Calculated properties

Crystal & Symmetry & Case & Theory & Surface formation energy [J/m2] \\
\hline
orthorhombic AgCuS & #63 & (100) facet, 3.9 Å film & PBEsol & 0.34 \\